Calculated properties

compound; space group; case; method; remark; substitution energy [eV]
MgZnSnO4; Cm; F substituting for O (site 5 of 6), 1 in 16; DFT-PBEsol; -; -0.1
hcp Co; P6₃/mmc; Ir_Co center, 1/36 substitution; SOGGA; doubtful: it includes the strain energy of another functional's geometry; 0.2
VMnIr₂; P4/mmm; Ru_Ir center, 1/16 substitution; DFT (r2SCAN); doubtful; 0.7
Cu₂ZnSiS₂Te₂; Fmm2; As_Te center, 1/8 substitution; DFT-PBEsol; -; 0.1
B2 ZrZn; -; Ga_Zn center, 1/16 substitution; PET-MAD-S 1.6+D3(BJ) (machine-learned potential); -; -0.6
InGa₇P₂As₆; Cm; Bi_As center (site 3 of 6), 1/12 substitution; hybrid DFT (HSE06); -; 1.2
α-SnO; P4/nmm; Lu substituting for Sn, 1 in 16; DFT (r2SCAN); doubtful: it includes the strain energy of another functional's geometry; -3.2
Pt₅Pd; P4/mmm; Fe_Pd center, 1/4 substitution; DFT (r2SCAN); doubtful; -1.0